Computed values

rhombohedral Nb-Ni-Co compound Nb2Ni3Co in R-3m | MACE-MPA-0 (machine-learned potential) (remark: without LO-TO splitting) | highest phonon wavenumber at q = 0 (without LO–TO splitting) 359 cm⁻¹
triclinic C10H12P2 in P-1 | r2SCAN+D3(BJ) (remark: doubtful: two programs disagree under rVV10) | length of lattice vector a 6.638 Å | b-axis length 7.661 Å
MgCdSe2 in Amm2, +0.5% biaxial strain in the (100) plane | SOGGA | strong-absorption onset (α = 10 μm⁻¹) 2.828 eV | reflectance (589 nm) 21.67 % | refractive index at 589 nm 2.725 | 589 nm extinction coefficient 0.201 | refractive index at 193 nm 2.362 | 193 nm extinction coefficient 2.006
monoclinic hafnium zirconium tin sulfide (HfZrSn2S8) in C2/m | SevenNet-l3i5 (machine-learned potential) | atomic volume 24.3 Å3/atom
triclinic C7H8O2Te in P-1, at 1 GPa | HISS+SOC | theoretical minimum vertical band gap 2.926 eV
tetragonal magnesium lanthanum iridium germanide (MgLaIrGe2) in I-4m2, +3.6% uniaxial strain along [001], other dimensions held | DFT (PBEsol) | N(E) within ~0.2 eV of EF 0.486 states/eV per atom | E_strain 13.19 meV atom⁻¹ | uniaxial normal stress (compression negative) 6.035 GPa
LiScNbCoCu2Al3 in Pm | DFT (r2SCAN) | crystallographic density Dx 5.035 g/cm3 | nearest-neighbor distance averaged over all atoms 2.479 Å | length of lattice vector a 6.207 Å | b-axis length 3.858 Å | lattice constant c 6.352 Å | β angle of the conventional unit cell 116.8 deg
tetragonal lithium magnesium tin sulfide (Li2MgSnS4) in I-4, on the lattice of Li2MgGeS4 | HSE12s | theoretical bandgap 3.84 eV